DFT results

* encounter complex in the gas-phase protolytic reaction of Ta(CH3O)3(OH)2 with H2O yielding Ta(CH3O)2(OH)3 and CH3OH, calculated as a singlet: ωB97X-D3(BJ) Ta-O distance (bond that the reaction breaks) 1.92 Å, Ta-O Mayer bond order (bond that the reaction breaks) 1.09, H-O distance (bond that the reaction breaks) 0.97 Å, H-O Mayer bond order (bond that the reaction breaks) 0.96, Ta-O distance (bond that the reaction forms) 2.40 Å, Ta-O Mayer bond order (bond that the reaction forms) 0.34